crystal  symmetry  method  result
Sn2SiO6  #18  r2SCAN  density 6.35 g/cm3; energy above the convex hull of competing phases 53 meV per atom; cohesive energy (E_coh) 5.34 eV per atom
Al2Ge3N4  #4  r2SCAN  density 4.56 g/cm3; energy above the convex hull of competing phases 72 meV per atom; cohesive energy (E_coh) 4.94 eV per atom
In2SiO3  P-1  r2SCAN  density 5.16 g/cm3; energy above the convex hull of competing phases 50 meV per atom; cohesive energy (E_coh) 4.99 eV per atom; density of states at the Fermi energy 0.10 per eV per atom
Cu2PtSi  Pnma  r2SCAN  density 10.97 g/cm3; energy above the convex hull of competing phases 98 meV per atom; cohesive energy (E_coh) 4.78 eV per atom; density of states at the Fermi energy 0.32 per eV per atom
FeOBr  Pmmn  r²SCAN+U+rVV10  density 4.66 g/cm3; energy above the convex hull of competing phases 16 meV per atom
CoNiMgCuSe4  #156  r²SCAN+rVV10  density 6.18 g/cm3; energy above the convex hull of competing phases 114 meV per atom; cohesive energy (E_coh) 3.84 eV per atom; density of states at the Fermi energy 0.20 per eV per atom
Mn3Sc2Ge  #40  r2SCAN  density 5.40 g/cm3; energy above the convex hull of competing phases 66 meV per atom; cohesive energy (E_coh) 3.97 eV per atom; density of states at the Fermi energy 0.64 per eV per atom
Ti4PtN3  #166  r2SCAN  density 8.05 g/cm3; energy above the convex hull of competing phases 48 meV per atom; cohesive energy (E_coh) 6.51 eV per atom; density of states at the Fermi energy 0.40 per eV per atom